Calculated properties

Crystal  Symmetry  Case  Method  Remark  Result
W  Pm-3n  A15 structure, in shear on (001) along [010], other stresses relaxed  r2SCAN  -  distance between the W-W neighbours that the load stretches most (at 17.5% shear strain) 3.063 Å; distance between the W-W neighbours that the load stretches most (at 21% shear strain) 3.113 Å; distance between the W-W neighbours that the load stretches most (at 24.5% shear strain) 3.161 Å; distance between the W-W neighbours that the load stretches most (at 28% shear strain) 3.204 Å; distance between the W-W neighbours that the load stretches most (at 31.5% shear strain) 3.247 Å; distance between the W-W neighbours that the load stretches most (at 35% shear strain) 3.294 Å
Si2Cl6 adsorbed on an IrSi(011) slab (axes b < a < c), Si-terminated and precovered with 7.6 Si per nm²  -  surface cell area 1.57 nm²  r2SCAN+rVV10//rev-vdW-DF2  the same calculation in rev-vdW-DF2 missed its lab check on clean surfaces  adsorption energy (negative if bound) -0.61 eV; change in adsorption energy from the clean surface (positive if weaker) 0.05 eV
ruthenium aluminide  Pm-3m  O adatom on the (110) surface, unreconstructed vicinal (5 4 -1) surface, step along [1-11], 10.9 Å terraces, one O per 10.3 Å of step, O at the step bonded to 1 terrace Al, 1 terrace Ru and 1 step-edge Ru  PBEsol  not checked against measurements; on a coarse k-mesh; may be a saddle  energy above its best site at the step 0.26 eV
hydroxylated monoclinic HfO2(-111), with 2.3 terminal OH and 2.3 bridging OH per nm²  -  band of the bend of OH bonded to two Hf (mixed with the Hf-O stretch of OH bonded to two Hf; the 4th highest in wavenumber of 4 such; one mode per cell) at the reacting site after the step O-HfCl3* + H2O → O-HfCl2(OH)* + HCl (earlier: HfCl4 binds at O-H and loses Cl as HCl), 1.3 nm² cell  r2SCAN+rVV10  not checked against measurements; the product may have lower forms  infrared intensity (per cell, field normal to the surface) 13 km/mol
amorphous H12Si108 (a-Si:H, 10 at.% H)  -  reaction Si-Si + H2S → Si-SH + H-Si of one molecule with one Si-Si bond, averaged over 3 representative bonds  r2SCAN+rVV10  barely checked against measurements; a learned potential made the glass; some cells of the glass have a lower form; probably about 0.2 eV too low, to judge by coupled cluster on molecules; many such bonds gave no path; at some sites the attacked bond doesn't fully break  transition-state energy (relative to the free gas and the empty glass) 2.04 eV
amorphous SiO2 with 4.1 × 10¹⁴ OH groups/cm²  -  reaction (O)2Ta(NMe2)3* + H2O → (O)2Ta(NMe2)2(OH)* + HNMe2 (co-reactant's ligand exchange; following O-H* + Ta(NMe2)5 → O-Ta(NMe2)4* + HNMe2 and then O-H* + O-Ta(NMe2)4* → (O)2Ta(NMe2)3* + HNMe2; the grafted Ta is bonded to two O of the surface), 1.45 nm² supercell  HSE06-D3(BJ)//r2SCAN+rVV10  not checked against measurements; one patch of a glass that a learned potential made  adsorption energy before reaction (negative if bound) -0.75 eV; reaction energy (from the separated reactants to the separated products) -0.31 eV; reaction energy (from the separated reactants to the adsorbed products, before desorption) -1.27 eV; desorption energy of the gaseous product 0.96 eV
elementary step NH3* → NH2* + H* on CO-covered Mo(110) with 12.5 preadsorbed CO per nm²  -  surface cell area 1.12 nm²  RPBE//rev-vdW-DF2  -  reverse activation barrier from the separately adsorbed products 1.02 eV
gaseous Se(iPr)  -  name: isopropylselenium  binary-encounter-Bethe (BEB) theory on G0W0 levels//ωB97X-D3(BJ)  not checked against measurements  electron-impact ionization rate coefficient (Maxwellian electrons, kT = 2 eV) 5.7e-16 m³/s; electron-impact ionization rate coefficient (Maxwellian electrons, kT = 3 eV) 3.9e-15 m³/s; electron-impact ionization rate coefficient (Maxwellian electrons, kT = 5 eV) 2.2e-14 m³/s; electron-impact ionization rate coefficient (Maxwellian electrons, kT = 10 eV) 1e-13 m³/s
Si-N bond-breaking reaction in wet etching of silicon nitride (modeled as a Si(NH2)(OH)2-N(SiH3)2 cluster) by aqueous HF2⁻ with NH4⁺  -  3 additional explicit water molecules, 1 M preassociated etchant, associative pathway  r2SCAN-D4/SMD//B3LYP-D4  this method missed its lab check  Gibbs energy of the third intermediate relative to the separated reactants (adduct, 25 °C) -15.3 kJ/mol; Gibbs energy of the fourth transition state relative to the separated reactants (Si-N breaks, 25 °C) -7.7 kJ/mol; Gibbs energy of the product complex relative to the separated reactants (25 °C) -54.1 kJ/mol
corundum (aluminium oxide)  -  Hf-Mg pair (HfAl–MgAl), charge +1, spin 1/2, about C1 symmetry, nucleus: Al with 6 O at 1.85 to 1.96 Å, 1.94 Å from the atom with the most spin  PBEsol on HSE06 geometries  the isotropic part lacks core polarization  isotropic ²⁷Al hyperfine coupling a -10.7 MHz; axial ²⁷Al hyperfine coupling b (A∥ = a + 2b) 0.56 MHz
thermal ALD of CoAl on Al/Co-terminated CoAl(110) from CoCl2, then Al(CH3CH(CH2)CH3)3  -  doses: 10 Pa for 2 s then 100 Pa for 10 s, with 5 s purges  a mean-field microkinetic model on r2SCAN+rVV10//rev-vdW-DF2 (worse than guessing on published processes)  this model missed its lab check; growth may be false or begin too cold, as the functionals may put it too far downhill; growth from the precursor alone may be false; the slab's lower magnetic state isn't used; self-limited growth, off the film's composition, with solid C favoured  net Al growth per cycle (100 °C) 0.00 atoms/nm²; net Co growth per cycle (100 °C) 7.9 atoms/nm²
H interstitial near the HfO2–Si(001) interface  -  0.6 Å into amorphous HfO2 from interface 2 (lower Si(001)/HfO2 interface), bonded to 1 O at charge +1 and to 1 Si at charge -1  TASK  one site in one model; the same calculation in HSE06 missed its lab check  effective correlation energy U (charge 0) -1.43 eV